1. MgZn3Se3Te (space group P3m1), Bi substituting for Te, 1 in 4: DFT-PBEsol (remark: doubtful: the moment doesn't fit the electron count, so bands are partly filled on this k-mesh) M_tot per cell 0.556 Bohr magnetons, maximum atom-resolved spin moment 0.121 Bohr magnetons
2. Mg2CoWO6 (space group R3), neutral W vacancy, 40-atom cell: OFR2 M_tot per cell 12 Bohr magnetons, maximum atom-resolved spin moment 2.591 Bohr magnetons
3. Ti2Cr2GaS8 (space group Imm2), neutral Vac_Ti defect, 26-atom cell: SCAN+rVV10 M_tot per cell 9.979 Bohr magnetons, maximum atom-resolved spin moment 2.870 Bohr magnetons
4. KYIn2I6 (space group R3), neutral Vac_I defect (4-fold site), 30-atom cell: DFT-PBEsol M_tot per cell 1 Bohr magnetons, maximum atom-resolved spin moment 0.275 Bohr magnetons
5. CaWO4 (space group C2/c), Zr substituting for Ca, 1 in 4: DFT (r2SCAN) (remark: doubtful: the moment doesn't fit the electron count, so bands are partly filled on this k-mesh) M_tot per cell 1.259 Bohr magnetons, maximum atom-resolved spin moment 0.469 Bohr magnetons
6. silver gallium telluride (space group I-42d), Se_Ga defect, 1 in 8: DFT-PBEsol M_tot per cell 0.989 Bohr magnetons, maximum atom-resolved spin moment 0.181 Bohr magnetons
7. tetragonal lead titanate, Cu_Ti defect, 1 in 8: DFT-PBEsol (remark: doubtful: the moment doesn't fit the electron count, so bands are partly filled on this k-mesh) M_tot per cell 2.852 Bohr magnetons, maximum atom-resolved spin moment 0.893 Bohr magnetons
8. calcium orthostannate (space group Pbam), substitutional vanadium impurity at the Ca site, 1 in 8: optB86b-vdW M_tot per cell 2.937 Bohr magnetons, maximum atom-resolved spin moment 2.481 Bohr magnetons
9. Ba3SrNb2O9 (space group P-3m1), Sc_Ba defect (12-fold site), 1 in 9: DFT (LDA) (remark: doubtful: the moment doesn't fit the electron count, so bands are partly filled on this k-mesh) M_tot per cell 0.703 Bohr magnetons, maximum atom-resolved spin moment 0.040 Bohr magnetons
10. BaFeO6I (space group P312), neutral Ba_i defect, 27-atom cell: r2SCAN+rVV10 (remark: not the ground state) M_tot per cell 13 Bohr magnetons, maximum atom-resolved spin moment 3.900 Bohr magnetons
11. magnesium tetraphosphide (space group P2_1/c), Sn_P defect (4-fold site), 1 in 32: DFT (r2SCAN) M_tot per cell 1 Bohr magnetons, maximum atom-resolved spin moment 0.185 Bohr magnetons
12. cubic double perovskite strontium aluminum niobate, Cr_Nb defect, 1 in 4: r2SCAN+rVV10 M_tot per cell 1 Bohr magnetons, maximum atom-resolved spin moment 1.109 Bohr magnetons
13. VSn3S8 (space group R-3m), Sb_S defect (next to 3 Sn), 1 in 16: hybrid DFT (HSE06) (remark: doubtful) M_tot per cell 0.232 Bohr magnetons, maximum atom-resolved spin moment 1.624 Bohr magnetons
14. BaH4O3 (space group Pmc2_1), neutral Vac_H defect (site 3 of 3), 32-atom cell: DFT (LDA) M_tot per cell 1 Bohr magnetons, maximum atom-resolved spin moment 0.495 Bohr magnetons
15. alpha-strontium metatantalate, Re_Ta defect, 1 in 8: r2SCAN+D3(BJ)-ATM M_tot per cell 2 Bohr magnetons
16. chalcopyrite zinc tin phosphide (space group I-42d), W_Sn defect, 1 in 8: DFT-PBEsol M_tot per cell 1.926 Bohr magnetons, maximum atom-resolved spin moment 0.829 Bohr magnetons
17. Pt3CdO6 (space group Cmmm), Ag_Cd defect, 1 in 4: MS1 (remark: doubtful) M_tot per cell 0.500 Bohr magnetons, maximum atom-resolved spin moment 0.200 Bohr magnetons
18. strontium dialuminate (space group C2/c), Nb_Sr defect, 1 in 4: DFT-PBEsol M_tot per cell 3 Bohr magnetons, maximum atom-resolved spin moment 1.623 Bohr magnetons
19. ScZn3InO6 (space group R3m), neutral Vac_Zn defect (site 3 of 3), 33-atom cell: WC M_tot per cell 2 Bohr magnetons, maximum atom-resolved spin moment 0.225 Bohr magnetons
20. Ba4Ta2O9 (space group P6_3/m), Ge_Ta defect, 1 in 4: DFT-PBEsol M_tot per cell 1 Bohr magnetons, maximum atom-resolved spin moment 0.202 Bohr magnetons
21. MnHgSe2 (space group P6_3/mmc), neutral Vac_Se defect, 32-atom cell: hybrid DFT (HSE06) M_tot per cell 26.44 Bohr magnetons, maximum atom-resolved spin moment 4.019 Bohr magnetons
22. Ca4BiTe2I (space group I4/mmm), Si substituting for Bi, 1 in 4: DFT (r2SCAN) M_tot per cell 1 Bohr magnetons
23. LaAgCdP2 (space group P3m1), Ni_Ag defect, 1 in 9: PBEsol+SOC (remark: doubtful: the k-mesh, or the interpolation on it, may be too coarse) M_tot per cell 0.494 Bohr magnetons, maximum atom-resolved spin moment 0.248 Bohr magnetons, max. abs. orbital moment on a single atom 0.095 Bohr magnetons
24. WCl4 (space group C2/m), Te substituting for Cl (site 1 of 3), 1 in 24: DFT (r2SCAN) M_tot per cell 1 Bohr magnetons, maximum atom-resolved spin moment 0.266 Bohr magnetons